Fe₁₂Pt₃Pd (I4/mmm, no. 139)
functional: DFT (PBEsol)
density of states within about 0.4 eV of the Fermi level: 1.180 states/eV per atom
spin polarisation near the Fermi level: -31.67 %
largest spin moment on one atom: 2.640 μB

Ta₅MoC₆ (C2/m, no. 12), +5.4% shear strain between [010] and [001]
functional: revPBE
density of states within about 0.4 eV of the Fermi level: 0.344 states/eV per atom

Zr₅HfCN₅ (P3m1, no. 156), -1.5% uniaxial strain along [1-100]
functional: AM05
density of states within about 0.4 eV of the Fermi level: 0.289 states/eV per atom

Ta₃WSi₂ (C2, no. 5), +3.6% shear strain between [001] and [010]
functional: r2SCAN meta-GGA
density of states within about 0.4 eV of the Fermi level: 0.569 states/eV per atom
energy relative to the unstrained cell: 8.098 meV/atom
shear stress: 4.661 GPa

WSnSe4 (Pmn21), at 1 GPa
functional: DFT-LDA
density of states within about 0.4 eV of the Fermi level: 0.425 states/eV per atom

Cr2WMoN4 (P3m1)
functional: DFT (PBE)
density of states within about 0.4 eV of the Fermi level: 0.594 states/eV per atom

hollandite-type KRu₄O₈, -0.5% uniaxial strain along [001]
functional: DFT (PBE)
density of states within about 0.4 eV of the Fermi level: 0.707 states/eV per atom
energy relative to the unstrained cell: 0.379 meV/atom
uniaxial stress, positive in tension: -1.613 GPa

Ta₃VSe₁₀ (Cm, no. 8), +2% biaxial strain in the (001) plane
functional: DFT (PBE)
density of states within about 0.4 eV of the Fermi level: 0.486 states/eV per atom
energy relative to the unstrained cell: 5.086 meV/atom
mean in-plane stress, positive in tension: 1.332 GPa

W3AlMo2N6 (Cm), +2.25% shear strain between [001] and [010]
functional: DFT (PBE)
density of states within about 0.4 eV of the Fermi level: 0.324 states/eV per atom
energy relative to the unstrained cell: 3.388 meV/atom
shear stress: 4.803 GPa

zeta-Mn₂N, -1.2% uniaxial strain along [001]
functional: PW91
density of states within about 0.4 eV of the Fermi level: 0.909 states/eV per atom
spin polarisation near the Fermi level: 5.93 %
largest spin moment on one atom: 1.913 μB
expt.: unstrained Mn2N (ξ-Fe2N type, Pbcn): ordered moment 1.4 μB (for Mn, 230 K, neutron diffraction)

Au₅CuSn₆ (P3̄m1, no. 164), +1.6% biaxial strain in the (0001) plane
functional: r2SCAN meta-GGA
density of states within about 0.4 eV of the Fermi level: 0.327 states/eV per atom
energy relative to the unstrained cell: 5.643 meV/atom
mean in-plane stress, positive in tension: 2.452 GPa

W₃VS₇Se (P3m1, no. 156)
functional: DFT-LDA
density of states within about 0.4 eV of the Fermi level: 0.223 states/eV per atom
largest spin moment on one atom: 0.000 μB
spin polarisation near the Fermi level: -7.98 %

cubic CoSe₂ (Pa3̄, no. 205)
functional: PW91
density of states within about 0.4 eV of the Fermi level: 0.720 states/eV per atom

Fe₅B₂Si (I4/mcm, no. 140), +1.5% uniaxial strain along [001]
functional: revTPSS
density of states within about 0.4 eV of the Fermi level: 0.730 states/eV per atom
spin polarisation near the Fermi level: -38.44 %
largest spin moment on one atom: 2.225 μB

TiMoS2Se2 (P3m1), +1.5% uniaxial strain along [11-20], other dimensions held
functional: GFN1-xTB (tight binding)
remark: doubtful: it relaxed to a cell whose proportions differ from the given one's by over 8%
density of states within about 0.4 eV of the Fermi level: 0.466 states/eV per atom
energy relative to the unstrained cell: 1.735 meV/atom
uniaxial stress, positive in tension: 1.758 GPa

Fe₇Pt₈Ni (Cmmm, no. 65), -2% biaxial strain in the (001) plane
functional: DFT (PBEsol)
density of states within about 0.4 eV of the Fermi level: 0.896 states/eV per atom
spin polarisation near the Fermi level: -29.21 %
largest spin moment on one atom: 2.860 μB
energy relative to the unstrained cell: 16.90 meV/atom
mean in-plane stress, positive in tension: -10.03 GPa

Hf₂Zr₃NbN₆ (P3m1, no. 156), +2.4% shear strain between [1-100] and [0001]
functional: DFT (PBEsol)
density of states within about 0.4 eV of the Fermi level: 0.286 states/eV per atom
energy relative to the unstrained cell: 2.811 meV/atom
shear stress: 3.303 GPa

W₁₅Co (Pm3̄m, no. 221)
functional: DFT (PBEsol)
remark: doubtful
density of states within about 0.4 eV of the Fermi level: 0.630 states/eV per atom

SrAgFeO₃ (P2/m, no. 10)
functional: DFT (PBE)
density of states within about 0.4 eV of the Fermi level: 0.228 states/eV per atom
spin polarisation near the Fermi level: -88.24 %
largest spin moment on one atom: 2.819 μB

Mo₃ReS₄Se₄ (P3m1, no. 156), -1.5% biaxial strain in the (0001) plane
functional: vdW-DF2
density of states within about 0.4 eV of the Fermi level: 0.246 states/eV per atom
spin polarisation near the Fermi level: 12.77 %
largest spin moment on one atom: 0.304 μB

Hf₂TaGeO₈ (Pmm2, no. 25), at 6 GPa
functional: MS2
density of states within about 0.4 eV of the Fermi level: 0.175 states/eV per atom

WSiC₂ (Pm, no. 6)
functional: PBE+SOC
density of states within about 0.4 eV of the Fermi level: 0.340 states/eV per atom

Hf₂ZrNbO₈ (Amm2, no. 38), +1% biaxial strain in the (010) plane
functional: DFT (PBEsol)
remark: doubtful: the average over energy may be far from the value at the Fermi level itself, and can even change the other way
density of states within about 0.4 eV of the Fermi level: 0.302 states/eV per atom

BaSr2Pb3O9 (P-3m1)
functional: r2SCAN meta-GGA
remark: doubtful
density of states within about 0.4 eV of the Fermi level: 0.089 states/eV per atom

MnB2 (P6/mmm)
functional: DFT-LDA
density of states within about 0.4 eV of the Fermi level: 0.304 states/eV per atom
largest spin moment on one atom: 1.962 μB
expt.: ordered moment 2.6 μB (for Mn, 77 K)

Mo₃ReS₈ (Imm2, no. 44), at 3 GPa
functional: PBE+D3(BJ)
density of states within about 0.4 eV of the Fermi level: 0.241 states/eV per atom

TaVSi₄ (P2, no. 3)
functional: DFT (PBEsol)
density of states within about 0.4 eV of the Fermi level: 0.379 states/eV per atom

Ti₅S₈ (C2/m, no. 12), +1.2% biaxial strain in the (001) plane
functional: TPSS
density of states within about 0.4 eV of the Fermi level: 0.585 states/eV per atom

Na₄CrPtF₁₂ (R3̄m, no. 166)
functional: DFT (PBE)
remark: doubtful
density of states within about 0.4 eV of the Fermi level: 0.220 states/eV per atom
spin polarisation near the Fermi level: 95.16 %

PbGeSi (P3m1, no. 156)
functional: DFT (PBEsol)
density of states within about 0.4 eV of the Fermi level: 0.205 states/eV per atom

LaPd₃N₂I₂ (Cc, no. 9)
functional: BLYP
density of states within about 0.4 eV of the Fermi level: 0.444 states/eV per atom

TaWMo2Se8 (Pmm2), +2.25% biaxial strain in the (010) plane
functional: vdW-DF-cx
density of states within about 0.4 eV of the Fermi level: 0.239 states/eV per atom